Simulation summary

We ran r2SCAN+rVV10 on BaF2(110) (Fm-3m) deposited on TiO2(110) (P42/mnm) and found that its work of separation is 0.550 J m⁻², its minimum interfacial distance is 1.87 Å and its interface dipole is -1.58 eV.
When ZnTe(110) (F-43m) deposited on Cu2O(110) (Pn-3m), fit 2 is calculated with r2SCAN+rVV10, the work of separation is 0.788 J m⁻², the minimum interfacial distance is 1.95 Å and the interface dipole is -0.0306 eV.
We ran r2SCAN+rVV10 on ThO2(110) (Fm-3m) deposited on Ge2ON2(110) (Cmc21) and found that its work of separation is 1.77 J m⁻², its minimum interfacial distance is 1.75 Å and its interface dipole is -2.39 eV.
We ran r2SCAN+rVV10 on ZnS(110) (F-43m) deposited on PbTiO3(100) (P4mm) and found that its work of separation is 0.736 J m⁻², its minimum interfacial distance is 2.04 Å and its interface dipole is 1.13 eV.
When NiSb2(101) (Pnnm) deposited on Na3OCl(100) (Pm-3m) is calculated with r2SCAN+rVV10 (remark: this method failed a lab check: work of separation), the work of separation is 1.02 J m⁻².
We ran r2SCAN+rVV10 on CdO(100) (Fm-3m) deposited on InI(010) (Cmcm) and found that its work of separation is 0.628 J m⁻², its minimum interfacial distance is 2.60 Å and its interface dipole is -0.350 eV.
When Al(111) (Fm-3m) deposited on CaZnF4(112) (I41/a) is calculated with r2SCAN+rVV10 (remark: this method failed a lab check: work of separation), the work of separation is 0.739 J m⁻².
We ran r2SCAN+rVV10 on Ti6O(0001) (P-31c) deposited on Mg(0001) (P63/mmc), fit 2 and found that its work of separation is 2.53 J m⁻², its minimum interfacial distance is 2.79 Å and its contact potential difference (CPD) is 0.679 eV.
When TmTl(100) (Pm-3m) deposited on Co(100) (Fm-3m) is calculated with r2SCAN+rVV10, the work of separation is 3.41 J m⁻², the minimum interfacial distance is 2.41 Å and the contact potential difference (CPD) is -1.04 eV.
When MnIr(110) (P4/mmm) deposited on ScGe2(010) (Cmcm) is calculated with r2SCAN+rVV10, the work of separation is 4.89 J m⁻², the minimum interfacial distance is 2.59 Å and the contact potential difference (CPD) is -0.309 eV.
We ran r2SCAN+rVV10 on NaMgAs(001) (P4/nmm) deposited on HfGeO4(001) (I41/a) and found that its work of separation is 0.380 J m⁻², its minimum interfacial distance is 2.37 Å and its interface dipole is -0.565 eV.
We ran r2SCAN+rVV10 on I41/amd WB(001) on Pm-3m ThRh3(100) and found that its work of separation is 4.91 J m⁻², its minimum interfacial distance is 2.07 Å and its contact potential difference (CPD) is -0.189 eV.
We ran r2SCAN+rVV10 on LaS(100) (Fm-3m) deposited on Fe(100) (Im-3m) and found that its work of separation is 1.03 J m⁻², its minimum interfacial distance is 2.47 Å and its contact potential difference (CPD) is -1.70 eV.
We ran r2SCAN+rVV10 on Ni(100) (Fm-3m) deposited on ZnSe(100) (F-43m) (remark: this method failed a lab check: work of separation) and found that its work of separation is 2.39 J m⁻².
When Pt(111) (Fm-3m) deposited on YbIn(111) (Pm-3m) is calculated with r2SCAN+rVV10, the work of separation is 3.62 J m⁻², the minimum interfacial distance is 2.73 Å and the contact potential difference (CPD) is 3.24 eV.
We ran r2SCAN+rVV10 on Ba3MgNb2O9(10-12) (P-3m1) deposited on KNbO3(010) (Amm2), fit 2 and found that its work of separation is 1.32 J m⁻², its minimum interfacial distance is 2.09 Å and its interface dipole is -0.427 eV.
When ZnTe(110) (F-43m) deposited on SrV2O6(001) (Pnma) is calculated with r2SCAN+rVV10, the work of separation is 0.248 J m⁻², the minimum interfacial distance is 2.00 Å and the interface dipole is 0.460 eV.
We ran r2SCAN+rVV10 on LiH(100) (Fm-3m) deposited on AlInAs2(112) (P-4m2) [zincblende (110)] and found that its work of separation is 0.554 J m⁻², its minimum interfacial distance is 1.72 Å and its interface dipole is -2.05 eV.
When Tl(0001) (P63/mmc) deposited on ZrO2(110) (P21/c), fit 2 is calculated with r2SCAN+rVV10 (remark: this method failed a lab check: work of separation), the work of separation is 0.657 J m⁻².
We ran r2SCAN+rVV10 on Ca2Sn(100) (Pnma) deposited on SnO2(100) (P42/mnm) and found that its work of separation is 1.68 J m⁻², its minimum interfacial distance is 2.17 Å and its interface dipole is -3.28 eV.
We ran r2SCAN+rVV10 on YCu5(10-10) (P6/mmm) deposited on Sr4P2O(001) (I4/mmm), fit 4 (remark: this method failed a lab check: work of separation) and found that its work of separation is 1.58 J m⁻².
We ran r2SCAN+rVV10 on SrAgP(10-14) (P63/mmc) deposited on SrBi2O4(100) (C2/m) and found that its work of separation is 0.464 J m⁻², its minimum interfacial distance is 2.59 Å and its interface dipole is 0.580 eV.
When WO3(001) (monoclinic tungsten trioxide structure) with a Cu(111) overlayer is calculated with r2SCAN+rVV10 (remark: this method failed a lab check: a work of adhesion's change between two substrates), the work of separation is 0.780 J m⁻², the min(W_sep, 2γ_metal) is 0.779 J m⁻² and the contact angle is 125 degrees.
We ran r2SCAN+rVV10 on Cu2SnTe3(101) (Imm2) deposited on Au(111) (Fm-3m) and found that its work of separation is 1.32 J m⁻², its minimum interfacial distance is 2.58 Å and its contact potential difference (CPD) is -0.702 eV.